Computed values

DD-RSH-CAM gives the Va_Se defect in germanium(IV) selenide (GeSe₂) (No. 43) (remark: From another starting structure this defect rearranged the whole cell, so a lower form exists, its energies are upper limits, and its levels may be wrong) a trap level Et − Ev (−1/−2) of 2.33 eV and a trap depth Ec − Et (−1/−2) of 0.69 eV.